When Nb5Rh4Au (space group P4/mmm) is calculated with r²SCAN, the N(EF) is 0.82 per eV per atom.
We ran r²SCAN on V₅Fe₆Sn (space group Immm) and found that its N(EF) is 0.70 per eV per atom.
When YbPuGe₂O₇ (space group C2) is calculated with r2SCAN+U, the N(EF) is 0.71 per eV per atom.
We ran r2SCAN+rVV10 on La₄Bi₂Te (space group I4̄2d) and found that its N(EF) is 0.99 per eV per atom.
We ran r²SCAN on Fe₃PdP₂ (space group Pmc2₁) and found that its N(EF) is 0.25 per eV per atom.
When ZrFe2P2 (space group I4/mmm) is calculated with r²SCAN, the N(EF) is 0.36 per eV per atom.
We ran r²SCAN on V3WMo8 (space group Immm) and found that its N(EF) is 0.54 per eV per atom.
We ran r2SCAN+rVV10 on SrRuGe (space group P4/nmm) and found that its N(EF) is 0.24 per eV per atom.
We ran r²SCAN on Mg₂Ag₄In₃ (space group R3̄m) and found that its N(EF) is 0.22 per eV per atom.
When Y5Bi2Sb2 (space group Cmce) is calculated with r2SCAN+rVV10, the N(EF) is 0.52 per eV per atom.
We ran r²SCAN on La2Cu3InGa4 (space group P-4m2) and found that its N(EF) is 0.39 per eV per atom.
We ran r²SCAN on LaIr₃Al₂ (space group P6/mmm) and found that its N(EF) is 0.58 per eV per atom.